Calculated properties

CaAuBi [P63mc], r2SCAN structure; r²SCAN + SOC + Boltzmann transport with a constant mean free path (remark: the same calculation in r2SCAN missed its lab check; without dispersion, so weakly bound layers or chains may lie too far apart; its Fermi surface is small, so slight doping could change this greatly; the mean Hall coefficient's sign depends on the scattering that is assumed; so anisotropic that a polycrystal's value can lie far from the mean); effective carrier density derived from the magnitude of the averaged Hall coefficient at 295 K 0.100 ×10²² cm⁻³; Hall mobility μH at 295 K per nanometer of mean free path 3.67 cm² V⁻¹ s⁻¹
zinc-blende GeSi [F-43m], Zn on Si's site, ordered model, charge -2, no free-carrier scattering; HSE06 (partly with r²SCAN force constants) + T-matrix and Boltzmann transport (remark: the same calculation in r2SCAN missed its lab check on dopants that give free carriers; the real, disordered material conducts heat much less well); κL at room temperature with 1 × 10¹⁷ defects/cm³ 132 W/m·K; phononic thermal conductivity at room temperature with 1 × 10¹⁸ defects per cubic centimeter 128 W/m·K; kL (300 K, defect conc. 1e19 cm⁻³) 106 W/m·K; lattice thermal conductivity at room temperature for a defect concentration of 1 × 10²⁰ cm⁻³ 59.7 W/m·K; κ_lat(300 K) at a defect concentration of 1×10²¹ cm⁻³ 24.3 W/m·K
beta-Si₃N₄, pair made of Ti substituting for Si and H in an interstitial position, charge -2, spin 1/2, about Cs symmetry, nucleus: N with 2 Si at 1.67 Å and 1 Ti at 1.93 Å, 1.93 Å from the atom with the most spin; hybrid DFT (HSE06); smallest-magnitude principal value of the ¹⁴N hyperfine tensor -2.94 MHz; ¹⁴N HFC principal value Aii (second largest in magnitude) -3.37 MHz; principal ¹⁴N hyperfine coupling constant of largest magnitude -4.17 MHz; core contribution to A_iso(¹⁴N) 0.85 MHz
reaction W(C6H6)2* → W(cyclo[CCHCHCHCHCH])(C6H6)* + H* on Si-terminated tetragonal WSi2(112); rev-vdW-DF2 (remark: this method missed its lab check; the barrier may be too low, as DFT didn't follow the whole path; the barrier may be far too high, as the path may not begin at the reactant's lowest pose; no saddle, as the path falls straight to the products); barrier along the proposed path, relative to the adsorbed reactant 0.44 eV; highest energy on the proposed pathway, relative to the vapour-phase reactant -0.84 eV
H/Si(100)-(2×1) with H-Si-Si-H dimers, etch step (*O)2(*SiH)SiH + H2O2(g) → (*O)(*SiH)SiH(OH) + *OOH (H2O2 breaking the Si-O back bond; O inserted in two of its back bonds), cell area 1.18 nm²; HSE06-D3(BJ)//r²SCAN+rVV10 (remark: not checked against measurements); E_rxn (product minus isolated reactants) -0.17 eV
the gas-phase reaction TaF5(thf) → TaF5 + THF, thf: tetrahydrofuran; ωB97M-V//PBE0-D3(BJ) (remark: not checked against measurements); BDE at 298 K 125.4 kJ mol⁻¹; Gibbs free energy change of the reaction at 298 K and 1 bar 76 kJ mol⁻¹; Gibbs free energy change of the reaction at 500 K and 1 bar 42 kJ mol⁻¹; Gibbs free energy change of the reaction at 700 K and 1 bar 8 kJ mol⁻¹
clean amorphous InGaZnO₄ surface, C atom (in C5HF6O2; bonded to 3 F and C; one of 2 alike) of reacted hexafluoroacetylacetone (enol) (split into C5HF6O2 (on In and Zn) and H (on O)), adsorbed at a surface density of 0.86 × 10¹⁴ per cm²; HSE06 ΔSCF on r²SCAN+rVV10 geometries (remark: not checked against measurements; one small patch, and a learned potential made the glass; other products may be lower; less sure, as electrons probably drifted into a level that the hole pulls down); chemical shift of the carbon 1s binding energy relative to carbon bound to 3 F and C in Hhfac vapour, with its heavy neighbours 1.32, 1.34, 1.35 and 1.54 Å away -0.55 eV
t-phase ZrO₂ (P42/nmc) doped with 6.25% Ga (cation-site basis) and 3.12% F (anion-site basis), zero stress, one Zr₃₀Ga₂O₆₂F₂ special quasirandom structure (SQS); r²SCAN+rVV10; mean BEC of Ga 3.38 e; mean BEC of Zr 5.36 e; mean BEC of O -2.65 e; mean BEC of F -1.63 e